First-principles data

| compound | symmetry | system | functional | remark | formation energy [eV] |
|---|---|---|---|---|---|
| trigonal Ga4Te2SeS | P3m1 | neutral point defect H_i, 32-atom cell, from the pure elements | PET-MAD-S 1.6+D3(BJ) (machine-learned potential) | - | 1.11 |
| trigonal InAl2Sb3 | P3m1 | neutral point defect V_Al (site 2 of 2), 24-atom cell, from the pure elements | DFT (PBE) | doubtful | 2.26 |
| Ga2AsSb | R3m | neutral H interstitial, 32-atom cell, from the pure elements | PET-OMat-S (machine-learned potential) | - | 1.01 |
| L10 CoPt | - | neutral point defect V_Pt, 32-atom cell, Co-rich | MACE-MPA-0 (machine-learned potential) | - | 1.80 |
| orthorhombic HfTiN2 | Pmmn | neutral point defect V_Ti, 32-atom cell, from the pure elements | r2SCAN meta-GGA | doubtful: it includes the strain energy of another functional's geometry | 2.53 |
| orthorhombic PdSeS | Pca2_1 | neutral point defect V_S, 24-atom cell, from the pure elements | SevenNet-0 (machine-learned potential) | doubtful: it includes the strain energy of another functional's geometry | 0.61 |
| rhombohedral KLiTa2O6 | R3 | neutral point defect Li_Ta (site 1 of 2), 30-atom cell, from the pure elements | SevenNet-0 (machine-learned potential) | - | 11.42 |
| cubic Ge3N4 | I-43d | neutral point defect V_N, 28-atom cell, Ge-rich | DFT (PBEsol) | - | 2.45 |
| orthorhombic W2Ta3 | Fmmm | neutral point defect V_W, 35-atom cell, Ta-rich | DFT (PBEsol) | - | 4.06 |
| CdTe | - | neutral point defect V_Te, 32-atom cell, Cd-rich | DFT-LDA | - | 2.25 |
| WSi2 | Immm | neutral C interstitial, under -0.5% of biaxial strain in the (100) plane, 27-atom cell, Si-rich | DFT (PBE) | doubtful: it includes the strain energy of another functional's geometry | 4.86 |
| monoclinic W4S5Se3 | Cm | neutral point defect V_Se (site 2 of 3), 24-atom cell, from the pure elements | optB88-vdW | doubtful: it includes the strain energy of another functional's geometry | 2.73 |